compound; system; method; remark; result
amorphous indium-zinc oxide (1:2 In:Zn); "O atom (bonded to 4 Zn; 3.34 Å from the defect) at an O vacancy with one H 4.2 Å away (charge -1; as H on metal; the missing O was bonded to 2 In and 2 Zn; the metals nearest to the vacant site are In at 1.6 Å, Zn at 2.0 Å, Zn at 2.5 Å, In at 3.1 Å and Zn at 3.3 Å)"; DFT-r2SCAN; "such values missed their lab check; a learned potential made the glass; it may ionize in a larger cell; metals trap two of the electrons, and in HSE06 such forms are almost never as stable as charge +1"; "C_Q(¹⁷O) -3.58 MHz; EFG tensor asymmetry 0.86"
In-Ga-Zn oxide (amorphous, 5:1:3 metal atomic ratio); "O atom (bonded to 3 In and 1 Zn; 2.74 Å from the defect) at an O vacancy with one H 2.5 Å away (charge -1; as H on metal; the missing O was bonded to 3 In and 1 Zn; the metals nearest to the vacant site are In at 1.6 Å, In at 1.8 Å, Zn at 2.7 Å, In at 2.7 Å and In at 3.3 Å)"; LAK on r²SCAN geometries; "such values missed their lab check; a learned potential made the glass; metals trap two of the electrons, and in HSE06 such forms are almost never as stable as charge +1"; C_Q(¹⁷O) 1.88 MHz
In-Ga-Zn oxide (amorphous, 1:1:2 metal atomic ratio); "O atom (bonded to 1 In, 1 Ga and 2 Zn; 2.63 Å from the defect) at an O vacancy holding one H (charge -1; as H on metal; the missing O was bonded to 1 Ga and 2 Zn; nearest metals Zn at 1.6 Å, Ga at 1.7 Å, Zn at 2.1 Å, Zn at 3.2 Å and Ga at 3.3 Å)"; LAK on r²SCAN geometries; "such values missed their lab check; a learned potential made the glass; it may ionize in a larger cell; metals trap two of the electrons, and in HSE06 such forms are almost never as stable as charge +1"; C_Q(¹⁷O) -2.41 MHz
amorphous Ga-Zn oxide (Ga:Zn = 2:1); "O atom (bonded to 2 Ga and 1 Zn; 3.05 Å from the defect) at an O vacancy (charge 0; the missing O was bonded to 3 Ga; nearest metals Ga at 1.4 Å, Ga at 1.6 Å, Ga at 2.0 Å, Zn at 3.4 Å and Ga at 3.5 Å)"; HSE06 on r²SCAN geometries; "such values missed their lab check; a learned potential made the glass"; C_Q(¹⁷O) 5.56 MHz